HSE predicts that monoclinic ordered H2Mg0.5Cd0.5O2 [C2/m] (remark: doubtful: it includes the strain energy of another functional's geometry) has a ΔH_mix relative to H2CdO2 (P-3m1) and H2MgO2 (P-3m1) of 15.54 meV/atom.